Calculated properties

crystal; symmetry; case; theory; remark; maximum directional κL at room temperature from the r2SCAN+U phonon Boltzmann transport equation [W/(m K)]; directionally averaged isotopically pure lattice thermal conductivity κ_lat at room temperature from the Boltzmann transport equation with r²SCAN+U [W/(m K)]; a-axis lattice thermal conductivity κ_lat at room temperature (r2SCAN+U, phonon BTE) [W/(m K)]; r2SCAN+U phonon thermal conductivity in the b direction at room temperature from the Boltzmann transport equation [W/(m K)]; κph ∥ c (300 K, BTE, r2SCAN with Hubbard U) [W/(m K)]
VO(SO4); P4; temperature: 300; r2SCAN+U+rVV10; without scattering by spins; 12.81; 10.60; 12.81; 12.81; 6.05
NiMnF6; R-3; temperature: 300; r2SCAN+U; without scattering by spins; 12.04; 9.70; 8.48; 8.48; 12.04
Ni2O3; C2/m; temperature: 300; r2SCAN+U; without scattering by spins; 43.64; 25.82; 15.51; 43.64; 11.62
NiGe(BO3)2; R-3; temperature: 300; r2SCAN+U; without scattering by spins; 23.59; 22.21; 23.59; 23.59; 17.15